DFT results

ligand-exchange intermediate for WF6(g) + AlCl3(g) → WClF5(g) + AlCl2F(g), singlet, both breaking and forming bonds present
functional: r2SCAN-D4//ωB97X-D3(BJ)
remark: not checked against measurements
relative enthalpy at 298 K (vs. separated reactants): -30.4 kJ mol⁻¹

MoHCl3···Al(CH3)2Cl product complex formed by gas-phase ligand exchange between MoCl4 and AlH(CH3)2, total spin 1
functional: r2SCAN-D4//ωB97X-D3(BJ)
remark: not checked against measurements
relative enthalpy at 298 K (vs. separated reactants): -138.2 kJ mol⁻¹

intermediate formed when SiH4 oxidatively adds to RhCl(PF3) in the gas phase to afford RhH(SiH3)Cl(PF3), total spin 1, having the pre-existing bonds as well as the new ones
functional: PBE0-D3(BJ)//ωB97X-D3(BJ)
remark: not checked against measurements
relative enthalpy at 298 K (vs. separated reactants): -69.8 kJ mol⁻¹

product complex of the gas-phase reaction MoCl5 + Si(OCH3)(OSiH3)3 → Mo(OSi(OSiH3)3)Cl4 + CH3Cl, doublet; second reactant: a molecular model of a methoxy group; surface modeled: silica
functional: PW6B95-D3(BJ)//ωB97X-D3(BJ)
remark: not checked against measurements
relative enthalpy at 298 K (vs. separated reactants): -100.7 kJ mol⁻¹

reactant complex of the gas-phase reaction Ru(tmm)(CO)2 + Si(OH)(CH3)(OSiH3)2 → RuH(OSi(CH3)(OSiH3)2)(tmm)(CO)2, singlet; second reactant: a molecular model of a silanol beside a methyl; surface modeled: a low-k organosilicate; tmm: trimethylenemethane
functional: PW6B95-D3(BJ)//ωB97X-D3(BJ)
remark: not checked against measurements
relative enthalpy at 298 K (vs. separated reactants): -119.8 kJ mol⁻¹

the reactant complex of the gas-phase abstraction Ir(MeCp)(cod) + H → Ir(cyclo[C(CH2)CHCHCHCH])(cod) + H2, doublet; cod: 1,5-cyclooctadiene
functional: PW6B95-D3(BJ)//ωB97X-D3(BJ)
remark: not checked against measurements
relative enthalpy at 298 K (vs. separated reactants): -0.9 kJ mol⁻¹

pre-reaction complex of the gas-phase reaction Si(OCH3)3(CH2CH2CH3) + SiH3OH → Si(OCH3)2(OSiH3)(CH2CH2CH3) + CH3OH, singlet; second reactant: a molecular model of a lone silanol, in its smallest model; surface modeled: silica
functional: ωB97M-V//ωB97X-D3(BJ)
remark: not checked against measurements
relative enthalpy at 298 K (vs. separated reactants): -33.3 kJ mol⁻¹

reactant complex of the gas-phase protolysis NiCp2 + HCOOH → Ni(HCOO)Cp + CpH, total spin 1
functional: ωB97M-V//ωB97X-D3(BJ)
remark: not checked against measurements
relative enthalpy at 298 K (vs. separated reactants): -17.9 kJ mol⁻¹